DFT results

HISS gives Ta incorporated on the Zr sublattice in tetragonal Zr4NiCu (space group I422) (1 out of 16) (remark: doubtful: the cells may differ in a second way, such as a distortion that only some of them made, so their differences needn't come from the stated change) a DOS within ~0.4 eV of E_F of 0.788 states/eV per atom.
r2SCAN gives hexagonal Ti3Mn3SiAs2 (space group P-62m) (remark: doubtful) a DOS within ~0.4 eV of E_F of 0.646 states/eV per atom, a spin polarisation in the vicinity of the Fermi level of -18.87 % and a maximum spin magnetic moment on a single atom of 3.270 μB.
HSE06 predicts that Ge incorporated on the Al sublattice (site 1 of 2) in tetragonal RhNiAl2 (space group P4/mmm) (1 out of 12) has a DOS within ~0.4 eV of E_F of 0.380 states/eV per atom.
PBEsol predicts that Cd incorporated on the In sublattice (site 3 of 5) in tetragonal Sr3ScIn12 (space group P4/mmm) (1 out of 24) has a DOS within ~0.4 eV of E_F of 0.503 states/eV per atom.